hexagonal FePdNi₆ in P-6m2 / OFR2 / magnetization M: 0.9 μ_B/atom
monoclinic MnTaSe₃ in P2₁/m, at 1 GPa / HSE / magnetization M: 0.0 μ_B/atom
monoclinic MnPdSeS₃ in Cm, +1.6% uniaxial strain along [010] / SCAN+rVV10 / magnetization M: 0.5 μ_B/atom
monoclinic Mo₂VTe₆ in C2/m / TM / magnetization M: 0.2 μ_B/atom
monoclinic InCrO₂ in C2/m / r²SCAN / magnetization M: 0.0 μ_B/atom
orthorhombic Ni₂MnFe in Pmmm / vdW-DF-cx (remark: doubtful) / magnetization M: 1.1 μ_B/atom
NaCrHfTe4 in Cm, spins ferromagnetic / r2SCAN+rVV10 / magnetization M: 0.4 μ_B/atom
cubic RbFeCl₃ in Pm-3m, -1.5% uniaxial strain along [001] / r²SCAN / magnetization M: 0.0 μ_B/atom
tetragonal MnCo₂Ni in I-4m2 / GGA-PBEsol / magnetization M: 0.9 μ_B/atom
tetragonal Fe₆GaTl in P4/mmm / BEEF-vdW / magnetization M: 1.8 μ_B/atom
Y2CoPt in P4/mmm / r2SCAN+SOC / magnetization M: 0.2 μ_B/atom
HfMn3Ga8 in P3m1 / WC / magnetization M: 0.9 μ_B/atom
cubic MnAl in Pm-3m, -1.5% uniaxial strain along [111] / GGA-PBEsol / magnetization M: 0.9 μ_B/atom
tetragonal ScMnPd₆ in P4/mmm / GGA-PBEsol / magnetization M: 0.5 μ_B/atom
NpF3 in P63/mmc / AM05+U / magnetization M: 1.0 μ_B/atom
PdPt4Ni3 in I4/mmm, +1.5% biaxial strain in the (110) plane / GGA-PBEsol / magnetization M: 0.5 μ_B/atom
Sr3FeBi2O9 in P-3m1 / r²SCAN / magnetization M: 0.3 μ_B/atom
orthorhombic La₃FeO₆ in Cmc2₁ / LC-ωPBE / magnetization M: 0.5 μ_B/atom
hexagonal UPd₂Al₃ in P6/mmm / r2SCAN-L (remark: not the ground state) / magnetization M: 0.4 μ_B/atom
rhombohedral MnIr₂Al₄ in R-3m / HSE12s / magnetization M: 0.5 μ_B/atom
Nd2O3 in P-3m1 / PBEsol0 / magnetization M: 1.2 μ_B/atom
tetragonal Ni₃Pt₄Cu in P4/mmm, +1% uniaxial strain along [001] / HSE / magnetization M: 0.6 μ_B/atom
monoclinic CrAu₅ in C2/m, -1% uniaxial strain along [001] / GGA-PBEsol / magnetization M: 0.0 μ_B/atom
rhombohedral CoNi in R-3m / HSE / magnetization M: 1.5 μ_B/atom [measured: Co0.5Ni0.5 (alloy, Fm-3m): saturation moment per atom = 1.14 μB]